Computed values

HSE06 gives orthorhombic Bi3 Co1 O6 (space group Cmc2₁) a calculated minimum vertical gap between the valence and conduction bands of 2.66 eV and a calculated SOC-corrected band gap of 2.45 eV.

r²SCAN predicts that orthorhombic Co2 Fe1 V2 (space group Cmc2₁) has a maximum ρλ over the transport axes of 77.1 ×10⁻¹⁶ Ω m².